Simulation summary

amorphous InGaZnO4 of low density (4.75 g/cm³), O atom (neighbours Zn at 1.92 Å (which has 4 O), In at 2.04 Å (4 O), In at 2.11 Å (5 O); 3.0 Å from the defect) at an O vacancy (charge 0; the missing O was bonded to 2 In and 1 Ga; nearest metals Ga at 1.6 Å, In at 1.8 Å, In at 2.4 Å, Ga at 3.4 Å and In at 3.6 Å), 1 eV broadening, energy scale calibrated to ZnO's measured peak by r2SCAN with a full core hole (remark: such values missed their lab check; a learned potential made the glass) -> O K-edge onset energy (σ = 0.25 Mb) 531.17 eV, O K-edge XAS intensity-weighted average energy (IWAE, 528–548 eV) 538.18 eV, O K-edge XAS peak position (1st of 3 peaks) 534.0 eV, energy of the 2nd of 3 peaks in the O K-edge XANES 538.4 eV, energy of the 3rd of 3 peaks in the O K-edge XAS spectrum 544.6 eV